DFT results

At the r2SCAN level, a Si interstitial in bixbyite scandia shows a Si–O nearest-neighbour bond length for charge +1 of 1.71 Å. According to DD-RSH-CAM, interstitial Si in Zn2SnO4 (P4122) (remark: the guest may have taken a host atom's site; this charge state isn't settled) has a Si–O nearest-neighbour bond length for charge +4 of 1.77 Å. At the r²SCAN+rVV10 level, a Si interstitial in α-tin monoxide shows a Si–O nearest-neighbour bond length for charge +2 of 1.75 Å.